Computed values

We ran HSE06 on Y4PdZn2Al(10-10) (R-3m, rhombohedral) (slab thickness = 5.7 Å) (remark: doubtful: it includes the strain energy of another functional's geometry) and found that its surface energy is 1.24 J/m².
When K2CaSn2S4(100) (C2/m, monoclinic) (slab thickness = 19.5 Å) is calculated with TM (remark: doubtful: it includes the strain energy of another functional's geometry), the surface energy is 0.32 J/m².
When the (100) surface of GaAl2P2Sb (I-4m2) (6.0 Å film) is calculated with LDA (remark: doubtful: it includes the strain energy of another functional's geometry), the surface energy is 0.90 J/m².
We ran PBEsol on VRh3(311) (Pm-3m, cubic) (slab thickness = 5.7 Å) and found that its surface energy is 3.05 J/m².
When Mg4Ag3Sn(11-20) (R-3m, rhombohedral) (slab thickness = 7.1 Å) is calculated with HSEsol (remark: doubtful: it includes the strain energy of another functional's geometry), the surface energy is 0.77 J/m².
We ran LDA on MgHfBi(100) (P4/nmm, tetragonal) (slab thickness = 8.7 Å) (remark: doubtful: it includes the strain energy of another functional's geometry) and found that its surface energy is 1.22 J/m².
When the (11-20) surface of NiPt (P3m1) (4.0 Å film) is calculated with r2SCAN, the surface energy is 2.18 J/m².
We ran PBEsol on Zr4CuSe4S4(001) (F-43m, cubic) (slab thickness = 10.4 Å) and found that its surface energy is 0.50 J/m².
When the (11-20) surface of CrNbCN (R3m) (4.6 Å film) is calculated with HSE12s (remark: doubtful: it includes the strain energy of another functional's geometry), the surface energy is 3.84 J/m².
When Zn6Se5Te(10-10) (P31m, trigonal) (slab thickness = 18.1 Å) is calculated with HSE06, the surface energy is 0.30 J/m².
We ran PET-OMat-S (machine-learned potential) on CaLa2Ag6(10-10) (P6/mmm, hexagonal) (slab thickness = 14.3 Å) and found that its surface energy is 0.79 J/m².
When BaRu2O6(100) (Pbam, orthorhombic) (slab thickness = 9.0 Å) is calculated with r2SCAN, the surface energy is 0.89 J/m².
We ran SevenNet-l3i5 (machine-learned potential) on TaTi2O6(001) (P4_2/mnm, tetragonal) (slab thickness = 8.9 Å) and found that its surface energy is 1.13 J/m².
When Co3Ga4(0001) (R-3m, rhombohedral) (slab thickness = 19.2 Å) is calculated with LDA (remark: doubtful: it includes the strain energy of another functional's geometry), the surface energy is 1.66 J/m².
When V2Ru2Ga(110) (Cmcm, orthorhombic) (slab thickness = 5.9 Å) is calculated with LDA (remark: doubtful: it includes the strain energy of another functional's geometry), the surface energy is 3.20 J/m².
We ran r2SCAN+D4 on the (11-20) surface of CaMg5As4 (P-3m1) (6.4 Å film) and found that its surface energy is 1.00 J/m².
We ran PBEsol on the (010) surface of Rb2CaZn2S4 (C2/m) (7.9 Å film) and found that its surface energy is 0.60 J/m².
We ran MS1 on Zr2N(001) (I4_1/amd, tetragonal) (slab thickness = 9.5 Å) (remark: doubtful: it includes the strain energy of another functional's geometry) and found that its surface energy is 1.72 J/m².
We ran rVV10 on the (110) surface of TaIrZn2 (F-43m) (13.1 Å film) (remark: doubtful: it includes the strain energy of another functional's geometry) and found that its surface energy is 1.76 J/m².
We ran PBEsol on a (11-20) slab of CrB2 (chromium diboride) (R-3m, rhombohedral) (slab thickness = 5.8 Å) and found that its surface energy is 3.63 J/m².
We ran HSE06 on BaCuSn(110) (C2/m, monoclinic) (slab thickness = 12.4 Å) (remark: doubtful: it includes the strain energy of another functional's geometry) and found that its surface energy is 0.74 J/m².
We ran r2SCAN on Sc5AsSe5(100) (C2/m, monoclinic) (slab thickness = 5.7 Å) and found that its surface energy is 1.37 J/m².
We ran HSE06 on the (110) surface of Y4Au5In (P4/mmm) (10.0 Å film) (remark: doubtful: it includes the strain energy of another functional's geometry) and found that its surface energy is 0.91 J/m².
When Sc3Au2Cu(110) (P4/mmm, tetragonal) (slab thickness = 9.4 Å) is calculated with PET-OMat-S (machine-learned potential), the surface energy is 1.09 J/m².
When URuB4(010) (Cmmm, orthorhombic) (slab thickness = 14.0 Å) is calculated with HSE06 (remark: doubtful: it includes the strain energy of another functional's geometry), the surface energy is 3.05 J/m².
When Ta4CN3(11-20) (P-6m2, hexagonal) (slab thickness = 4.4 Å) is calculated with HSE06 (remark: doubtful: it includes the strain energy of another functional's geometry), the surface energy is 3.46 J/m².
We ran mBEEF on BaPd2InAl(100) (P4/nmm, tetragonal) (slab thickness = 6.8 Å) (remark: doubtful: it includes the strain energy of another functional's geometry) and found that its surface energy is 0.73 J/m².
We ran r2SCAN+D3(BJ) on a (100) slab of CuNb2O6 (copper niobate) (P-1, triclinic) (slab thickness = 14.6 Å) (remark: not the ground state; doubtful: it includes the strain energy of another functional's geometry) and found that its surface energy is 1.01 J/m².
When SrNiCu2(11-20) (R3m, rhombohedral) (slab thickness = 6.2 Å) is calculated with MS1 (remark: doubtful: it includes the strain energy of another functional's geometry), the surface energy is 1.14 J/m².
When La3FeAu(010) (C2/m, monoclinic) (slab thickness = 3.8 Å) is calculated with r2SCAN+rVV10 (remark: doubtful: it includes the strain energy of another functional's geometry), the surface energy is 0.98 J/m².
When Au3Cu2Ge(110) (P4/mmm, tetragonal) (slab thickness = 4.4 Å) is calculated with PBEsol, the surface energy is 1.07 J/m².
We ran PBEsol on Fe4Pt4Ni(100) (I4/mmm, tetragonal) (slab thickness = 16.1 Å) and found that its surface energy is 2.53 J/m².